Computed values

| Compound | Case | Theory | Shortest Ga(adsorbate)-O(surface) bond length [Å] | Largest adsorption-induced change in Ga-C bond length [Å] |
|---|---|---|---|---|
| GaEt3 adsorbed on hydroxylated monoclinic HfO2(001), with 7.6 bridging OH per nm² | intact molecule, surface coverage 0.95 nm^-2 | r2SCAN+rVV10 | 2.08 | 0.033 |